First-principles data

a mean-field microkinetic model on RPBE//rev-vdW-DF2 (worse than guessing on published processes) gives thermal ALD of CoSi2 on Si-terminated CoSi2(111) from Co(iPr-dad)2, then Si2Cl6, then H2 (doses: 10 Pa for 2 s then 100 Pa for 10 s then 100 Pa for 10 s, with 5 s purges, iPr-dad: 1,4-diisopropyl-1,4-diazabutadiene) (remark: this model missed its lab check; growth from the precursor alone may be false; the model has no sink for the precursor's carbon, so any that stays limits growth; some by-products' volatility is assumed; no growth of CoSi2; that may be false, as this functional puts deposition too far uphill) a net per-cycle Co growth at 400 °C of 0.00 atoms/nm² and a net per-cycle Si growth at 400 °C of 0.00 atoms/nm².